First-principles data

Q: What does LAK on r2SCAN geometries give for an O atom (neighbours Zn at 1.96 Å (which has 4 O), Zn at 1.97 Å (4 O), Zn at 1.99 Å (3 O), Zn at 2.02 Å (5 O); 2.98 Å from the defect) at interstitial H (charge -1; as H on metal; nearest metals Zn at 1.7 Å, Zn at 1.8 Å, Zn at 2.6 Å, Zn at 3.3 Å and Zn at 3.3 Å) in amorphous Ga-Zn oxide (Ga:Zn = 1:5) (remark: such values missed their lab check; a learned potential made the glass; usually not the lowest form at this charge)?
A: The quadrupole coupling C_Q of ¹⁷O is 2.59 MHz and the field-gradient asymmetry η is 0.52.

Task: estimate the ωB97M-V/SMD//B3LYP-D4 result for the aqueous cleavage of the Si-Si bond of Si(OH)3-SiH3 (a cluster model of silicon) by two HF (3 further explicit waters, etchant at 1 mol/L, its parts already together, associative path) (remark: this method missed its lab check).
Answer: Gibbs energy of the reactant complex relative to the separated reactants (25 °C) 24.3 kJ/mol, Gibbs energy of the first transition state relative to the separated reactants (Si-F forms, 25 °C) 58.6 kJ/mol, Gibbs energy of the intermediate relative to the separated reactants (adduct, 25 °C) 33.8 kJ/mol, Gibbs energy of the second transition state relative to the separated reactants (Si-Si breaks and H transfer, 25 °C) 78.6 kJ/mol and Gibbs energy of the product complex relative to the separated reactants (25 °C) -112.1 kJ/mol

Task: estimate the ωB97X-D3(BJ) result for gaseous GaMe2(NEtMe)⁺ (doublet, cation of: (ethylmethylamido)dimethylgallium).
Answer: Hirshfeld charge on the Ga atom 0.61 e, Hirshfeld charge on each methyl ligand -0.05 e, Hirshfeld charge on the ethylmethylamido ligand 0.49 e, Hirshfeld spin population on the Ga atom 0.02, Hirshfeld spin population on each methyl ligand 0.01 and Hirshfeld spin population on the ethylmethylamido ligand 0.95

Task: estimate the r2SCAN+rVV10 result for the polar Pca2₁ phase of Hf0.5Zr0.5O2 with 3.12 cat.% Ca and compensating vacancies on 1.56% of O sites (film orientation (001), biaxial strain +3%, alloy model: one Zr16Hf15CaO63 SQS, domain state: single, tensor axes: 1 = long axis, 3 = P direction from the fluorite reference).
Answer: clamped-ion piezoelectric constant e33 0.52 C/m², internal-strain part of the piezoelectric constant e33 -2.97 C/m² and clamped-ion elastic constant C33 400 GPa

Task: estimate the PBEsol on rescaled r2SCAN geometries result for a freestanding NW (wire axis ∥ [110], D = 0.63 nm) of cubic Rh (Fm-3m) (6 atoms per unit cell) (remark: functionals differ widely on its moments).
Answer: density of states at the Fermi level 2.44 states/(eV atom)

Q: What does RPBE give for adsorbed Co cluster of size n = 6 on Ru(0001) (minimum-energy configuration found, non-reacted with the surface) (remark: the same calculation in r2SCAN+rVV10 missed its lab check)?
A: The binding energy per atom against isolated adatoms (positive if bound) is 0.39 eV, the energy to detach one atom as an isolated adatom is 0.66 eV, the energy per atom relative to the bulk metal is 0.42 eV, the binding energy per atom against free atoms (positive if bound) is 3.93 eV, the energy to split into adsorbed clusters of 4 and 2 atoms is 1.17 eV and the energy to split into adsorbed clusters of 3 and 3 atoms is 0.82 eV.

Q: What does HSE give for Pt on Si's site in 4H-SiC (P63mc) (in its lowest form at each charge) (remark: the spin is unsure; not checked against measurements)?
A: The lowest principal value of the elastic dipole (positive if it expands the crystal) (charge 0) is 4.3 eV, the middle principal value of the elastic dipole (positive if it expands the crystal) (charge 0) is 12.3 eV and the highest principal value of the elastic dipole (positive if it expands the crystal) (charge 0) is 12.6 eV.

Q: What does HSE06 on r2SCAN geometries give for an In atom (bonded to 6 O; 3.72 Å from the defect) at interstitial H (charge +1; as a hydroxyl; nearest metals In at 2.6 Å, In at 2.6 Å, Ga at 2.7 Å, In at 3.1 Å and Zn at 3.2 Å) in non-crystalline In–Ga–Zn oxide with [In]:[Ga]:[Zn] = 10:1:1 (remark: such values missed their lab check, which had only other elements; a learned potential made the glass)?
A: The quadrupole coupling C_Q of ¹¹⁵In is -136 MHz.

Q: What does r2SCAN+rVV10 give for the polar Pca2₁ phase of HfO2 with 3.12 cat.% Sr and compensating vacancies on 1.56% of O sites ((111) film with εxx = εyy = 0% in the film plane, one Hf31SrO63 SQS supercell, homogeneous reversal via space group Pbcm, O atoms traversing the cation planes) (remark: this method missed its lab check; real films switch at far lower fields)?
A: The intrinsic coercive field from the path's steepest slope (forward) is 19.6 MV/cm and the intrinsic coercive field from the path's steepest slope (backward) is 18.1 MV/cm.

Q: What does r2SCAN with semicore states give for an O atom (bonded to 4 In at 2.12 to 2.31 Å) in non-crystalline In–Ga–Zn oxide with [In]:[Ga]:[Zn] = 4:1:1 (quenched sample no. 1, free of defects) (remark: such values missed their lab check; a learned potential made the glass)?
A: The quadrupole coupling C_Q of ¹⁷O is 2.74 MHz.

Q: What does transition-state theory on PBEsol give for isolated Au_ad on H:Si(100)-(2×1) (one Si–H bond per dimer atom) (remark: the same calculation in r2SCAN+rVV10 missed its lab check on barriers; it has partly or wholly broken a bond of the surface; the prefactor is assumed, and may be tenfold off)?
A: The rate per path of hopping in the second easiest direction (25 °C) is 0.042 s⁻¹, the rate per path of hopping in the second easiest direction (100 °C) is 37 s⁻¹, the rate per path of hopping in the second easiest direction (250 °C) is 92000 s⁻¹ and the rate per path of hopping in the second easiest direction (400 °C) is 7.5e+06 s⁻¹.

Task: estimate the r2SCAN on HSE06 geometries result for N on O's site in monoclinic HfO2 (P21/c) (charge 0, spin 1/2, on the O site with 3 Hf at a mean 2.08 Å, about C1 symmetry, nucleus: O with 3 Hf at 2.04 to 2.14 Å, 2.8 Å from the atom with the most spin) (remark: this charge is never the stable one).
Answer: quadrupole coupling eQVzz/h of ¹⁷O -0.61 MHz and net spin on the atom (in its Voronoi cell) 0.035 electrons

Q: What does B2GP-PLYP-D3(BJ)//ωB97X-D3(BJ) give for the gas-phase dissociative ionization e⁻ + Hf(MeCp)2Me(OMe) → Hf(MeCp)2(OMe)⁺ + CH3 + 2 e⁻ (remark: not checked against measurements)?
A: The thermochemical threshold energy at 0 K is 8.03 eV.

Q: What does HISS give for an O vacancy in amorphous In-Zn oxide (In:Zn = 1:2) (156-atom sample no. 7, Fermi level at the conduction band minimum, against ½O2) (remark: a learned potential made the glass; not checked against measurements; the highest saddle's energy is only estimated)?
A: The lowest formation energy plus long-range migration barrier (charge +2) is 3.56 eV.

Task: estimate the r2SCAN+rVV10 with PBEsol's Born charges and ε∞ result for perovskite-type CaTiO3 in which magnesium replaces 1 of the calcium atoms in 8 formula units (stress-free, space group Pm, pseudocubic axes a ≤ b ≤ c, single domain at 0 K and fixed strain) (remark: this method missed its lab check; the cell is polar, so this may be a frozen ferroelectric's response; r2SCAN+rVV10 overestimates undoped CaTiO3's permittivity).
Answer: lowest principal static permittivity 75.9, middle principal static permittivity 177 and highest principal static permittivity 209

Q: What does r2SCAN+rVV10 give for the polar Pca2₁ phase of HfO2 with 3.12 cat.% Ba and compensating vacancies on 1.56% of O sites (0 GPa, Hf31BaO63 quasirandom supercell, single configuration)?
A: The mean static permittivity (at fixed strain) is 21.3, the static permittivity along the long axis a (at fixed strain) is 19.2, the static permittivity along b (at fixed strain) is 22.3 and the static permittivity along the polar axis c (at fixed strain) is 22.3.

Task: estimate the PBE0-D3(BJ) on r2SCAN+rVV10 geometries result for the reaction Zr-O + H2O → Zr-OH + H-O of one molecule with one Zr-O bond in ZrO2 with an amorphous structure (one representative bond, d(Zr–O) = 2.05 Å, forming ∠Zr–O–Zr = 99° and 125°, attacked Zr bound to 6 O, leaving O to 3 Zr) (remark: barely checked against measurements; a learned potential made the glass; other bonds change too; probably about 0.2 eV too low, to judge by coupled cluster on molecules; the search is unsure in glasses with a metal; the attacked bond doesn't fully break).
Answer: transition-state energy (relative to the free gas and the empty glass) 1.85 eV

Task: estimate the ωB97M-V/SMD//B3LYP-D4 result for HF-mediated Ge–Si bond scission in the SiGe model cluster Ge(GeH3)2(OH)-SiH3 in water (3 more waters included explicitly, 1 mol dm⁻³ etchant, proceeds directly with no adduct) (remark: this method missed its lab check; ωB97M-V's barriers for Ge and SiGe are far above those from measured etch rates).
Answer: gas-phase electronic part of the Gibbs energy barrier at 25 °C 135.3 kJ/mol, continuum solvation part of the Gibbs energy barrier at 25 °C -25.1 kJ/mol, zero-point part of the Gibbs energy barrier at 25 °C -9.9 kJ/mol, thermal enthalpy part of the Gibbs energy barrier at 25 °C 1.3 kJ/mol and entropic (-TΔS) part of the Gibbs energy barrier at 25 °C 49.3 kJ/mol

Q: What does r2SCAN+rVV10 give for H2 adsorbed on a-Al2O3 with chemisorbed Ru(EtCp) (OH: 7.2 nm⁻², bound through O, formed from Ru(EtCp)2 + O-H* with EtCpH released) (lateral cell area: 1.11 nm²) (remark: one patch of a glass that a learned potential made; the adsorbed molecule has a nearly broken bond; the slab has a lower form)?
A: The shortest distance from the molecule's H to the surface's Ru is 1.68 Å, the elongation of the molecule's most stretched H-H bond on adsorption is 20 % and the net Bader charge of the adsorbed molecule is -0.05 e.

Q: What does ωB97M-V//r2SCAN+rVV10 give for the reaction Mg(NMe2)* + Cl* + HNMe2(g) → Mg(NMe2)2* + HCl(g) at a top Mg atom (originally bonded to 5 Cl) on MgCl2(10-14) (1.56 nm² cell) (remark: not checked against measurements)?
A: The reaction energy of the ligand's uptake is 1.26 eV.

Q: What does PBEsol + Boltzmann transport with a constant mean free path give for Na3AgIn2 (Fd-3m) (r2SCAN structure) (remark: not checked against measurements)?
A: The transverse orbital magnetoresistance Δρ/ρ (averaged over three axes, with field times mean free path at 100 T nm) is 4.7 %, the transverse orbital magnetoresistance Δρ/ρ (averaged over three axes, with field times mean free path at 1000 T nm) is 58 %, the longitudinal orbital magnetoresistance Δρ/ρ (averaged over three axes, with field times mean free path at 100 T nm) is 2.5 % and the longitudinal orbital magnetoresistance Δρ/ρ (averaged over three axes, with field times mean free path at 1000 T nm) is 29 %.

Task: estimate the CCSD(T)//ωB97X-D3(BJ) result for gaseous WO(NH2) (name: amidooxotungsten) (remark: not checked against measurements).
Answer: vertical ionization energy 8.22 eV and vertical electron affinity 1.22 eV

Q: What does transition-state theory on rev-vdW-DF2//r2SCAN+rVV10 give for tetrakis(dimethylamido)zirconium adsorbed on a-SiO2 (4.1 OH/nm²) (lateral cell area: 1.45 nm²) (remark: not checked against measurements; one patch of a glass that a learned potential made; the slab has a lower form)?
A: The Arrhenius activation energy of molecular desorption (250 °C) is 1.18 eV, the log10 of the rate constant of molecular desorption in s⁻¹ (150 °C) is 7.1, the log10 of the rate constant of molecular desorption in s⁻¹ (250 °C) is 9.8, the log10 of the rate constant of molecular desorption in s⁻¹ (350 °C) is 11.6 and the log10 of the rate constant of molecular desorption in s⁻¹ (450 °C) is 12.9.

Task: estimate the DFT-LDA result for (Al,Nb)-codoped HfO2 in the non-polar Pbcn phase, with Al on 6.25% and Nb on 6.25% of cation sites (0 GPa, Hf28Al2Nb2O64 quasirandom supercell, single configuration) (remark: not checked against measurements).
Answer: shortest edge of the pseudocubic cell 4.851 Å, middle edge of the pseudocubic cell 5.103 Å and longest edge of the pseudocubic cell 5.596 Å

Task: estimate the PBE0-D3(BJ)/SMD//B3LYP-D4 result for the aqueous reaction H2O2 + GeCl3(OGeH3) → GeCl3(OOH) + GeH3(OH) (undissociated molecules at 1 mol/L in pure water, no explicit solvent) (remark: checked against only a few measurements).
Answer: Gibbs energy of reaction at 25 °C 31.4 kJ/mol

Q: What does binary-encounter-Bethe (BEB) theory on Hartree-Fock orbitals with an ωB97M-V threshold give for gaseous AlBr3(py) (name: tribromo(pyridine)aluminium) (remark: not checked against measurements)?
A: The peak total electron-impact ionization cross section is 25.5 Å² and the electron energy at the peak of the ionization cross section is 68 eV.

Task: estimate the r2SCAN+rVV10 result for rutile TiO2 with 1 Sc for Ti and 1 interstitial H in 16 formula units (lowest arrangement found, stress-free, space group P1) (remark: not checked against measurements; the rutile cell can't hold a distortion that may lower it).
Answer: mean bond length of Ti 1.951 Å, shortest bond of Ti 1.844 Å, effective coordination number of Ti 5.8, largest displacement of Ti from its ideal site 0.21 Å, mean bond length of Sc 2.076 Å and shortest bond of Sc 2.065 Å

Task: estimate the LDA on r2SCAN geometries result for slip by [100] on (011) in WSi2 (I4/mmm) (between atomic planes 1.00 Å apart, under 3% tensile strain along the plane's normal, counting the work against that constant stress) (remark: not checked against measurements).
Answer: unstable stacking fault energy (relaxed only along the normal) 1585 mJ/m²

Task: estimate the r2SCAN-D4//ωB97X-D3(BJ) result for gaseous Te(NH2)(NEtMe) (name: amido(ethylmethylamido)tellurium) (remark: not checked against measurements).
Answer: vertical ionization energy 7.80 eV, adiabatic electron affinity 0.59 eV and anion vertical detachment energy 1.57 eV

Task: estimate the rev-vdW-DF2 result for MoOBr4* → MoBr4* + O* on the Si-terminated tetragonal MoSi2(112) surface (remark: this method puts whole depositions too far uphill; the surface itself rearranges).
Answer: reaction energy (each species adsorbed separately) -0.21 eV

Task: estimate the transition-state theory on r2SCAN+rVV10 result for the reaction Si-H + HF → Si-F + H2 of one molecule with one Si-H bond in hydrogenated amorphous SiCN with 39 atomic percent hydrogen (simulated as Si36N22C28H54) (at one 1.49 Å Si–H bond selected for a low transition-state energy, attacked Si coordinated by 1 H, 2 N and 1 C, leaving H by 1 Si) (remark: not checked against measurements; the glass is a bond-switching model; other bonds change too; may be several orders of magnitude too high; the highest of 2 saddles; rough, as the saddle's unstable mode wasn't resolved; no tunnelling or back reaction).
Answer: log10 of the rate constant in s⁻¹ (once the molecule is beside the bond, 25 °C) -1.9 and log10 of the rate per bond in s⁻¹ (in equilibrium with the gas at 1 bar, 25 °C) -2.2

Task: estimate the r2SCAN+rVV10 result for one O atom on free-standing pristine monolayer 1H-MoS2 (remark: bonds of the sheet break open).
Answer: zero-point correction to the barrier to pass through the sheet from where it lands -0.01 eV